r2SCAN meta-GGA run on Ca4IBr7 in Cm, No. 8 finished: formation energy = -2.4 eV/atom
WC run on ZrWSi in Ima2 (remark: doubtful: it includes the strain energy of another functional's geometry) finished: formation energy = -0.5 eV/atom
PET-OMAD-S+D3(BJ) (machine-learned potential) run on Cs12Bi3Sb in Pm-3m, No. 221 finished: formation energy = -0.5 eV/atom
DFT (PBE) run on CdTeMoO6 in P-421m, No. 113 (remark: doubtful: it includes the strain energy of another functional's geometry) finished: formation energy = -1.4 eV/atom
PET-OMat-S (machine-learned potential) run on GaScAl2N4 in Pm, No. 6 finished: formation energy = -1.2 eV/atom
PET-OMAD-S (machine-learned potential) run on In2Ga2AlAs5 in Imm2, No. 44 finished: formation energy = -0.3 eV/atom
r2SCAN meta-GGA run on zincblende CuCl finished: formation energy = -0.6 eV/atom [expt.: formation enthalpy -137.2 kJ/mol (nantokite, 298 K)]
MS2 run on Cs2Pd2PtSe4 in Fmmm, No. 69 (remark: doubtful: it includes the strain energy of another functional's geometry) finished: formation energy = -0.8 eV/atom